Computed values

SnGe7Si4 [Cm, no. 8]
functional: GFN1-xTB (tight binding)
polycrystalline shear modulus in the Voigt-Reuss-Hill approximation: 33.73 GPa
Young's modulus E in the Hill approximation: 87.58 GPa

BCT-ZnO
functional: PET-MAD-S 1.6+D3(BJ) (machine-learned potential)
polycrystalline shear modulus in the Voigt-Reuss-Hill approximation: 32.97 GPa
Young's modulus E in the Hill approximation: 91.69 GPa
E − EZB: 29.53 meV per atom
polycrystalline Poisson's ratio ν (Hill average): 0.391
polycrystalline longitudinal sound velocity: 5.755 km s⁻¹
isotropic aggregate VS: 2.438 km s⁻¹
experimental value: ZnO (P63mc): shear modulus = 45.5 GPa (single crystal, 298 K), Young's modulus = 125 GPa (polycrystal, 298 K); ZnO (hexagonal, point group 6mm, P63mc): longitudinal speed of sound = 6400 m/s (single crystal, extensional mode); ZnO (wurtzite, P63mc): transverse speed of sound = 2945 m/s; ZnO (zincite, P63mc): Poisson's ratio = 0.357